Computed values

HSE predicts that In replacing Zr (In_Zr) in ZrHfO4 in No. 4 (an ordered alloy) (remark: the host's gap may be too narrow; not checked against measurements) has an E(+/−) - E_VBM of 0.93 eV and an E_CBM - E(+/−) of 4.82 eV.
ωB97M-V/SMD//B3LYP-D4 predicts that the third transition state in the aqueous cleavage of the Si-O bond of Si(OSiH3)3-OSiH3 (a cluster model of SiO2) by H3PO4 (3 further explicit waters, etchant at 1 mol/L, associative path; at this point: Si-O breaks) has a bond order (Wiberg) of the Si–O linkage to the departing fragment of 0.22, an IAO atomic charge at the Si centre of 1.89 e and a charge of the departing O atom in the intrinsic atomic orbital basis of -0.86 e.
r2SCAN-D4//ωB97X-D3(BJ) predicts that dissociative electron ionisation of an isolated VO2(OH) molecule giving neutral VO(OH), O⁺ and 2 outgoing electrons (remark: not checked against measurements) has a 0 K thermochemical threshold energy of 19.97 eV.
r²SCAN gives an In atom (bonded to 5 O; 3.87 Å from the defect) at an O vacancy (charge 0; the missing O was bonded to 3 In; nearest metals In at 1.8 Å, In at 1.8 Å, In at 2.1 Å, Ga at 3.6 Å and Zn at 3.7 Å) in amorphous In-Ga-Zn oxide (In:Ga:Zn = 3:1:2) (remark: not checked against measurements; a learned potential made the glass; with the core hole its sign may differ) an initial-state indium 1s core-electron binding energy minus its mean value in the film without defects of -0.31 eV and a defect-induced initial-state shift in the In 1s binding energy of the same atom of -0.01 eV.